Calculated properties

r2SCAN predicts that InRhLa3 [C2/m] has a net magnetization of 0.0 Bohr magnetons per atom.